DFT results

Within HSE06, O_i defect in amorphous In-Ga-Zn oxide, cation ratio In:Ga:Zn = 2:1:3 (at a site where it rests at charge 0 as a peroxide ion, with O bonded to Zn at 2.01 Å, Zn at 2.01 Å, Zn at 2.05 Å, and O bonded to Zn at 1.92 Å, In at 2.20 Å) (remark: a learned potential made the glass; not checked against measurements, and a related check on crystals missed; one site in one model) is found to have a transition level ε(0/2-) measured from the VBM of 1.37 eV.
Within r2SCAN, an extra Ni atom in amorphous Si3N4 (mean over cells' lowest sites) (remark: not checked against measurements; a learned potential made the glass; the guest binds to a flaw of the glass in some cells) is found to have a transition level ε(2+/1+) measured from the VBM of 0.54 eV and a transition level ε(1+/0) measured from the VBM of 1.35 eV.
Ni on Al's site in YAG (Y3Al5O12) (Ia-3d) (on the 16a site with 6 O neighbours at a mean 1.92 Å) was studied in r²SCAN with HSE06 band edges (remark: less sure for a partly filled d or f shell; the host's gap may be too narrow; this method missed its lab check), where its transition level ε(1+/0) measured from the VBM equals 2.08 eV, its donor ionization energy (1+/0) equals 4.18 eV, its acceptor ionization energy (0/1-) equals 2.59 eV and its transition level ε(0/1-) measured down from the CBM equals 3.67 eV.
F(P) in GaP (gallium phosphide) was studied in r²SCAN with HSE06 band edges, where its transition level ε(2+/0) measured from the VBM equals 0.74 eV and its transition level ε(2+/0) measured down from the CBM equals 1.52 eV.
Within HSEsol, In(Sn) in rutile SnO₂ (in its lowest form at each charge) (remark: not checked against measurements) is found to have an acceptor ionization energy (0/1-) of 0.45 eV, a shift per unit pressure of the (0/-1) defect level measured from the valence band edge, E_T − E_V of -4 meV/GPa and a pressure dependence of the (0/-1) level depth below E_C, d(E_C − E_T)/dP of 57 meV/GPa.
Ti on W's site beside an adatom of H in free-standing monolayer 2H-WSe2 was studied in r²SCAN+rVV10 (remark: the same atoms are lower as another defect; such values missed their lab check), where its acceptor ionization energy (0/1-) equals 0.56 eV, its transition level ε(0/1-) measured down from the CBM equals 1.14 eV and its ε(0/-1) vs. vacuum equals -4.78 eV.
Within r²SCAN+rVV10 + SOC, CO on P's site in free-standing monolayer phosphorene (remark: depends on the cell's size; such values missed their lab check) is found to have a transition level ε(1+/0) measured from the VBM of -0.29 eV, a donor ionization energy (1+/0) of 1.32 eV and an ε(+1/0) vs. vacuum of -5.48 eV.
Ag(Si) in zinc-blende Ge₀.₅Si₀.₅ (F4̄3m) was studied in r²SCAN with HSE06 band edges (remark: less sure for a partly filled d or f shell; a charge may not be stable), where its transition level ε(1-/2-) measured from the VBM equals 1.02 eV and its transition level ε(1-/2-) measured down from the CBM equals 0.07 eV.
Within r²SCAN+rVV10, N substitutional at the O site of freestanding single-layer BiOCl (remark: one charge is never the lowest in HSE06 (negative U); such values missed their lab check) is found to have a transition level ε(2+/1+) measured from the VBM of 0.94 eV, a transition level ε(2+/1+) measured down from the CBM of 2.25 eV, an ε(+2/+1) vs. vacuum of -6.77 eV, a transition level ε(1+/0) measured from the VBM of 0.32 eV, a donor ionization energy (1+/0) of 2.88 eV and an ε(+1/0) vs. vacuum of -7.39 eV.
Bi(In) in InAs (indium arsenide) was studied in DD-RSH-CAM (remark: spin-orbit coupling matters here, and is left out; a charge may not be stable; a lower state may be missing; this method missed its lab check), where its transition level ε(2+/1+) measured from the VBM equals 0.21 eV and its transition level ε(2+/1+) measured down from the CBM equals 0.32 eV.
Within r2SCAN, N on O's site in amorphous InGaZnO4 of low density (5.53 g/cm³) (at an O site originally bonded to Ga at 1.90 Å, Zn at 2.02 Å, In at 2.11 Å, Zn at 2.12 Å) (remark: a learned potential made the glass; not checked against measurements, and a related check on crystals missed; one site in one model) is found to have a transition level ε(1+/1-) measured from the VBM of 0.77 eV.
Nb(Ga) in CuAu-type In₀.₅Ga₀.₅As (net spin 1 μB at charge +1 and 2 μB at charge 0) was studied in r2SCAN (remark: this method missed its lab check), where its transition level ε(1+/0) measured from the VBM equals 0.29 eV and its donor ionization energy (1+/0) equals 0.01 eV.